Calculated properties

non-crystalline Ga-Zn oxide of metal composition Ga:Zn = 2:1, Ga atom (with a share of the trapped electrons; neighbours O at 1.88, 1.99, 2.09 and 2.12 Å; nearest metal Ga at 2.52 Å; 2.5 Å from the defect) at interstitial H (charge -1; as a hydroxyl; nearest metals Ga at 2.4 Å, Ga at 2.5 Å, Ga at 2.6 Å, Ga at 2.8 Å and Zn at 3.0 Å) by HSE06 ΔSCF on r2SCAN geometries (remark: not checked against measurements; a learned potential made the glass; metals trap two of the electrons; includes a lasting rearrangement of the glass; without the cell's charged background, about 0.2 eV higher per unit of positive charge) -> EB(Ga 2p) − ⟨EB(Ga 2p, defect-free film)⟩ -0.35 eV
SiO2 on the polar faces of GaN, Ga atom (bonded to 3 N at 1.87 to 1.89 Å; 6.6 Å from the defect's centre; 1.0 Å into the GaN from the interface at the Ga face (0001) of GaN) at an O vacancy with added H (charge +3; 1.6 Å into the amorphous SiO2 from the interface at the Ga face (0001) of GaN) in a stack by HSE06 ΔSCF (remark: atoms' shifts narrowly missed their lab check; one small model of the interface; atoms move off their sites; the passivant doesn't stay bonded at the defect) -> Ga 2p binding energy shift referenced to the average in the interior of defect-free GaN 1.99 eV
β-gallium(III) oxide in C2/m, V_Ga–S_O complex, charge -3, on the Ga site with 4 O at 1.84 to 1.87 Å, the Ga site with 4 O at 1.84 to 1.87 Å, the Ga site with 4 O at 1.84 to 1.87 Å and the O site with 3 Ga at 1.84 to 1.94 Å, atom: Ga with 5 O at 1.95 to 2.12 Å and 1 S at 2.23 Å, 2.2 Å from the defect by HSE06 ΔSCF on r2SCAN geometries (remark: such values missed their lab check, which had only other elements) -> Ga 2p binding energy shift with respect to the corresponding site in the pristine bulk -0.97 eV, Ga 2p binding energy minus its site-averaged value in the defect-free lattice -1.01 eV
amorphous multicomponent oxide with In, Ga and Zn cations in a mole ratio of 3:2:1, Ga atom (neighbours O at 1.82, 1.83 and 1.90 Å; H at 1.57 Å; nearest metal In at 3.19 Å; 1.57 Å from the defect) at an O vacancy holding one H (charge -1; as H on metal; the missing O was bonded to 1 In and 2 Ga; nearest metals Ga at 1.8 Å, In at 2.4 Å, Ga at 2.8 Å, In at 3.4 Å and Ga at 3.5 Å) by HSE06 ΔSCF on r2SCAN geometries (remark: not checked against measurements; a learned potential made the glass; it may ionize in a larger cell; metals trap two of the electrons, and in HSE06 such forms are almost never as stable as charge +1; without the cell's charged background, about 0.2 eV higher per unit of positive charge) -> EB(Ga 2p) − ⟨EB(Ga 2p, defect-free film)⟩ -0.35 eV